AlB2-type manganese diboride [P6/mmm]
functional: vdW-DF2
density of states N(E) averaged over approximately E_F ± 0.4 eV: 0.306 states/eV per atom
max. atomic spin moment m_s: 2.328 μB
measured: ordered moment 2.6 μB (for Mn, 77 K)

orthorhombic Al6AsSb5 [Pmm2]
functional: HSE06
computed largest energy gap near the Fermi level: 1.463 eV
computed ε(lowest unoccupied) − ε(highest occupied): 1.463 eV

cubic LiTaIrAl [F-43m], (110) surface, 19.4 Å thick film
functional: r2SCAN
WF: 3.72 eV

Hf2Zr3C2N3 [Cm]
functional: r2SCAN
lattice parameter a: 5.651 angstrom
lattice parameter b: 3.263 angstrom
unit-cell edge length c: 13.46 angstrom